Simulation summary

HSE06 ΔSCF on r²SCAN+rVV10 geometries predicts that a C atom (bonded to 2 F and C, and to O of the surface) of intact adsorbed hexafluorobutadiene on bare monoclinic-phase HfO2 (001) substrate (at a coverage of 0.95/nm²) (remark: not checked against measurements; the surface is metastable, as it has a lower form; at best metastable, as a reacted form is lower; a bond of the surface opens; less sure, as electrons probably drifted into a level that the hole pulls down) has a C 1s binding energy shift relative to C bonded to 2 F and C in gas-phase C4F6 of 0.75 eV.

PBEsol predicts that the band of the in-plane vibration of H bonded to three Ru (the higher in wavenumber of 2 such; one mode per cell) at the reacting site after the step OMe* → H2C=O* + H* (earlier: OMe is adsorbed alone) on pristine Ru(0001) (in-plane cell area of 1.0 nm²) (remark: such values missed their lab check in r2SCAN+rVV10; the product may have lower forms) has a harmonic frequency of 872 cm^-1.

r2SCAN predicts that substitutional carbon on the oxygen site neighboring an interstitial hydrogen atom (C_O–H_i) in corundum (aluminum(III) oxide) (net spin moment: 1 μB for charge -2, 0 μB for charge -3) (remark: one charge is never the lowest (negative U); the pair isn't bound at some charges; such energies were too low in their lab check) has a vertical emission energy for radiative electron capture at charge state -2 of 0.13 eV, a vertical excitation energy from the defect level to the CBM, initial charge state -3 of 4.57 eV, a classical (Franck-Condon) emission energy for radiative hole capture at charge -3 of 2.58 eV and a vertical absorption energy for exciting a valence band electron to the defect at charge -2 of 7.03 eV.

r²SCAN on HSE06 geometries predicts that substitutional titanium on the aluminum site neighboring substitutional yttrium on the aluminum site (Ti_Al–Y_Al) in aluminium nitride (charge -1, spin 1, about Cs symmetry, nucleus: Ti with 5 N at 2.04 to 2.69 Å, part of the defect and with the most spin) (remark: not checked against measurements) has an e²qQ/h of ⁴⁷Ti of 8.35 MHz.

ωB97M-V//ωB97X-D3(BJ) predicts that the protolytic ligand substitution of HfF4(g) with CH3CH(CH3)OH(g) that produces Hf(CH3CH(CH3)O)F3(g) and releases HF(g) has an Eckart tunnelling correction κ for the highest-energy TS at 100 °C of 1, an Eckart tunnelling correction κ for the highest-energy TS at 200 °C of 1, an Eckart tunnelling correction κ for the highest-energy TS at 300 °C of 1 and an Eckart tunnelling correction κ for the highest-energy TS at 400 °C of 1.

rev-vdW-DF2 gives the band of the C-C stretch of CH3 bonded to C (mixed with the rock of CH3 bonded to C; bend of CH bonded to two C and Ru; one mode per cell) at the reacting site after the step Ru(EtCp)2 → C14H17Ru* + H* (Ru(EtCp)2 dissociates at a C-H bond of an ethyl's CH3) on p(2×2)-O on Ir(111) at a quarter monolayer in fcc hollows (in-plane cell area of 1.0 nm²) (remark: such values missed their lab check in r2SCAN+rVV10; the product may have lower forms) a harmonic frequency of 964 cm^-1.

r2SCAN gives a Ga atom (bonded to 5 O; 3.19 Å from the defect) at interstitial H (charge -1; as a hydroxyl; nearest metals Ga at 2.5 Å, Ga at 2.6 Å, In at 2.7 Å, In at 3.2 Å and Ga at 3.2 Å) in In-Ga-O in the amorphous phase (In:Ga at. ratio 1:2) (remark: such values missed their lab check; a learned potential made the glass; metals trap two of the electrons, and in HSE06 such forms are almost never as stable as charge +1) a ⁷¹Ga NMR quadrupolar coupling parameter C_Q of 14.4 MHz and a quadrupolar asymmetry of 0.50.

r²SCAN on HSE06 geometries gives substitutional boron on the carbon site neighboring substitutional boron on the silicon site (B_C–B_Si) in 3C-carborundum [F-43m, #216] (3C polytype, charge -1, spin 1/2, about C3v symmetry, nucleus: B with 3 C at 1.70 Å, part of the defect, 2.06 Å from the atom with the most spin) a boron-11 quadrupole coupling constant (QCC) of 1.86 MHz and a ∫(ρ↑ − ρ↓) dV over the atom's Voronoi cell of 0.212 electrons.

HSE06 predicts that Pt on Si's site next to interstitial Li in diamond cubic Si [Fd-3m] (charge 0, spin 1/2, about C1 symmetry, nucleus: Li with 9 Si at 2.44 to 2.76 Å and 1 Pt at 2.50 Å, part of the defect, 2.5 Å from the atom with the most spin) (remark: the ground state is unsure) has a ⁷Li Fermi contact coupling A_iso of -0.44 MHz, a lithium-7 axial hyperfine parameter (A∥ − a_iso)/2 of -0.59 MHz, a ⁷Li quadrupole coupling constant (QCC) of 0.18 MHz, a ∫(ρ↑ − ρ↓) dV over the atom's Voronoi cell of 0.015 electrons and a p-orbital spin population in the atom's PAW sphere of 0.001 electrons.

r²SCAN on HSE06 geometries gives Al on Si's site next to Si on N's site in beta-Si3N4 [P63/m] (charge +1, spin 1/2, on the N site with 3 Si at a mean 1.73 Å, about C1 symmetry, nucleus: Si with 3 N at 1.70 to 1.73 Å and 1 Si at 2.21 Å, 2.21 Å from the atom with the most spin) (remark: this charge is never the stable one; the isotropic part lacks core polarization) a Si-29 contact hyperfine constant of -31.5 MHz and a ²⁹Si anisotropic HFCC A_aniso (A∥ = A_iso + 2A_aniso) of -4.19 MHz.

r2SCAN predicts that a free-standing (010) slab, 1.24 nm thick, of orthorhombic titanium disilicide [Fddd, #70] (shortest axis: a, longest axis: c, atomic layers: 18, termination: Si on both faces (cut 0.72 Å above the next Ti layer), top-face adsorbate: ordered Cl, coverage: 4.9 atoms/nm², temperature: 300 K, transport direction: [10-1]) (remark: not checked against measurements) has a G_ball/W (ΔE_F = -0.2 eV) of 6.25 G₀/nm, a G_ball/W (ΔE_F = -0.1 eV) of 5.96 G₀/nm, a G_ball/W (ΔE_F = +0.1 eV) of 5.21 G₀/nm and a G_ball/W (ΔE_F = +0.2 eV) of 5.02 G₀/nm.

r²SCAN+rVV10 predicts that the band of the bend of CH bonded to two C and Hf (the 7th highest in wavenumber of 7 such; 2 modes per cell) at the reacting site after the step O-H* + Hf(MeCp)2Me(OMe) → O-Hf(MeCp)Me(OMe)* + MeCpH on α-cristobalite SiO2(101) surface with 4.9 single silanol groups per nm² (in-plane cell area of 1.6 nm²) (remark: such values missed their lab check in r2SCAN+rVV10; the product may have lower forms) has an ω_harm (lowest mode of the band) of 812 cm^-1 and a max. harmonic freq. in the band of 825 cm^-1.

r2SCAN gives substitutional silicon on the hafnium site neighboring an oxygen vacancy (Si_Hf–V_O) in hafnium zirconate [Pc, #7] (O site, CN = 2 Hf + 1 Zr, ⟨d⟩ = 2.11 Å, M = 1 μB (q = -1) and 0 μB (q = -2)) (remark: it has rearranged away from the named sites; the host also self-traps holes; such values missed their lab check) an emission bandwidth at 0 K for hole capture by a center of charge -2 of 0.47 eV.

r²SCAN on r²SCAN+rVV10 geometries predicts that an In atom (bonded to 3 C, and to O of the surface) of intact adsorbed InMe3 on hydroxylated monoclinic ZrO2(-111), with 4.5 bridging OH per nm² (coverage 0.75 per nm²) (remark: a bond of the surface opens) has a ground-state QTAIM charge of In of 1.38 e, a Bader charge of In with the core hole (hole charge included) of 1.74 e and a change in adsorbate Bader electron population from the ground state to the core-hole state (overestimates electron transfer) of 0.18.

HSE06 on r²SCAN geometries predicts that a Zn atom (neighbours O at 1.90, 1.95 and 2.05 Å; nearest metal Zn at 2.85 Å; 2.08 Å from the defect) with the most spin in its sphere at an O vacancy holding one H (charge 0; as H on metal; the missing O was bonded to 1 Ga and 2 Zn; nearest metals Ga at 1.7 Å, Zn at 2.0 Å, Zn at 2.1 Å, Ga at 2.9 Å and Zn at 3.3 Å) in amorphous Ga-Zn oxide (Ga:Zn = 1:1) (remark: a learned potential made the glass; it may ionize in a larger cell; this form is never the stable one in HSE06) has a s-orbital spin population in the atom's PAW sphere of 0.118 electrons, a p-orbital spin population in the atom's PAW sphere of 0.072 electrons and a d-orbital spin population in the atom's PAW sphere of -0.004 electrons.

HSE06 gives substitutional oxygen on the fluorine site neighboring substitutional oxygen on the fluorine site (O_F–O_F) in cubic calcium difluoride (charge-state-specific ground-state geometry) (remark: the supercell may bias an open shell's anisotropy; not checked against measurements) a Fermi level above E_V at which the stable charge state changes between +2 and +1, for a hydrostatic volume change of -1.5% of 2.281 eV, a Fermi level above E_V at which the stable charge state changes between +2 and +1, for a hydrostatic volume change of +1.5% of 2.404 eV, a thermodynamic transition level +2/+1 above the valence band edge for -2% biaxial strain on (001), in the most stable defect orientation of 2.117 eV, a thermodynamic transition level +2/+1 above the valence band edge for +2% biaxial strain on (001), in the most stable defect orientation of 2.282 eV, a Fermi level above E_V at which the stable charge state changes between +2 and +1, for the lowest-energy defect orientation at -1% strain under uniaxial stress along [110] of 2.354 eV and a Fermi level above E_V at which the stable charge state changes between +2 and +1, for the lowest-energy defect orientation at +1% strain under uniaxial stress along [110] of 2.356 eV.

PBEsol on HSE06 geometries gives substitutional indium on the gallium site neighboring substitutional lithium on the gallium site (In_Ga–Li_Ga) in gallium mononitride (spin-1/2 center with charge -1, near-Cs symmetry) a total net spin on gallium atoms of 0.00 electrons, a total net spin on indium atoms of 0.01 electrons, a total net spin on lithium atoms of 0.02 electrons and a total net spin on nitrogen atoms of 0.98 electrons.

ωB97M-V/SMD//B3LYP-D4 with 12 explicit outer waters gives [NiF(H2O)5]²⁺ in aqueous solution (octahedral structure, 2S + 1 = 2) (remark: a species may have a lower form) a total IAO charge of the explicit outer hydration shell of 0.76 e.

LDA + Kubo-Greenwood on PBEsol geometries predicts that the amorphous phase of Ru30Al45N25 (melt-quenched, frozen ions) (remark: the same calculation in r2SCAN missed its lab check on glasses; the true value may be far higher, owing to localization; its elements have begun to separate, so it may depend on the cell's size; not fully relaxed; a learned potential made the glass) has a residual resistivity of 418 μΩ·cm.

r²SCAN on r²SCAN+rVV10 geometries predicts that a C atom (in C4H10Al; bonded to 3 H and C; one of 2 alike) of reacted AlEt3 (split into C4H10AlCl (with Cl from the slab, with no bond to the surface) and C2H5 (on Si)) on Si0.5Ge0.5(100)-(2×1), with one Cl on each dimer atom (coverage 0.82 per nm²) (remark: one random arrangement of the alloy; other products may be lower) has a ground-state QTAIM charge of C of 0.03 e, a Bader charge of C with the core hole (hole charge included) of -1.09 e, a change in adsorbate Bader electron population from the ground state to the core-hole state (overestimates electron transfer) of 0.10 and a max–min spread in initial-state C 1s chemical shifts among like atoms of 0.05 eV.

r²SCAN+rVV10 predicts that Cd-doped zinc-blende ZnS (16.7% of cations replaced) (stress-free, Zn40Cd8S48 SQS supercell, one configuration) has a crystal volume per cation-sublattice site of 40.39 Å^3.

DD-r²SCAN predicts that a germanium vacancy (V_Ge) in rutile germanium(IV) oxide (net spin moment: 2 μB for charge 0, 1 μB for charge -1) (remark: the same atoms are lower as another defect; such values missed their lab check) has a Franck–Condon relaxation energy in charge state 0 after a vertical transition from charge state -1 of 1.18 eV, a Huang–Rhys factor for lattice relaxation after the charge-state change -1 → 0, evaluated in charge state 0 of 25, an effective harmonic phonon energy of the q = 0 potential energy curve in the 0/-1 configuration coordinate diagram of 40 meV, a Franck–Condon relaxation energy in charge state -1 after a vertical transition from charge state 0 of 1.47 eV, a Huang–Rhys factor for lattice relaxation after the charge-state change 0 → -1, evaluated in charge state -1 of 30 and an effective harmonic phonon energy of the q = -1 potential energy curve in the 0/-1 configuration coordinate diagram of 43 meV.

LDA + Kubo-Greenwood on PBEsol geometries predicts that the amorphous phase of Ru72Al18N10 (melt-quenched, frozen ions) (remark: the same calculation in r2SCAN missed its lab check on glasses; a learned potential made the glass) has a residual resistivity of 131 μΩ·cm.

harmonic transition-state theory on RPBE//rev-vdW-DF2 predicts that the step in which adsorbed Ru(CH3)F4 and adsorbed H react to give adsorbed RuF4 and adsorbed CH4 on Al/Ru-terminated RuAl(110) (remark: the barrier may be far too high, as the top wasn't joined to the reactant; no saddle, as the path falls straight to the products) has a log₁₀(k_1/s⁻¹), forward step, per site with θ = 1 for each adsorbed reactant, T = 200 °C of 0.5, a log₁₀(k_1/s⁻¹), forward step, per site with θ = 1 for each adsorbed reactant, T = 300 °C of 2.8, a log₁₀(k_1/s⁻¹), forward step, per site with θ = 1 for each adsorbed reactant, T = 400 °C of 4.4 and a log10(k_rev/s⁻¹) at 300 °C, per site at unit coverages of -2.3.